Calculated properties

crystal & space group & case & theory & result \\
\hline
NbAl & Cmmm & - & MS2 & density of states within about 0.2 eV of the Fermi level 0.433 states/eV per atom; mean Fermi velocity 5.648 10⁵ m/s \\
marcasite FeS$_2$ & Pnnm, No. 58 & biaxial ε$_∥$ = +1.5%, (001) plane & DFT-PBE & mean electron effective mass 1.49 m_e \\